Calculated properties

crystal; symmetry; system; method; result
Ti4PtAg; P4/mmm; -; r2SCAN+SOC; E_form -0.4 eV per atom
In2AlGaTe4; No. 8; -; HSE06; E_form -0.4 eV per atom
Ca2NI; No. 194; +1% equibiaxial strain in (10-10); r²SCAN; total (electronic + ionic) dielectric constant 14
Sr2AgO2I; No. 166; -; WC; hole effective mass mh* harmonically averaged over directions 0.673 m_e
AgIn3Ga2S4Se4; No. 81; -; PBEsol; "shear sound speed (polycrystalline) 1.836 km/s; Debye temperature ΘD from the average sound velocity 209.2 K"
InGa2As3; No. 12; at the lattice parameters of InGa2P3; r²SCAN; "average distance from each atom to its closest neighbor 2.393 angstrom; average of the 4 shortest interatomic distances from the As site 2.420 angstrom"
ordered Cd0.5Zn0.5S; No. 31; -; PBEsol; volume 22 Å^3/atom
YSc2InN4; No. 123; -1% equibiaxial strain in (001); PBEsol; calculated direct gap Eg,dir 0.484 eV